First-principles data

1. Zr₁₅GeO₃₂ (P1, No. 1): DFT-r2SCAN shear modulus 85 GPa, Young's modulus 222 GPa
2. Mg4ZrTi5O16 (P1): DFT-r2SCAN formation energy -3.2 eV per atom
3. Cu₄GeP₈ (I4₁/a, No. 88): r²SCAN+rVV10 formation energy -0.1 eV per atom
4. CaAgO₂ (C2/m, No. 12): DFT-r2SCAN density 5.60 g/cm³, energy above competing phases -12 meV/atom, cohesive energy 4.39 eV/atom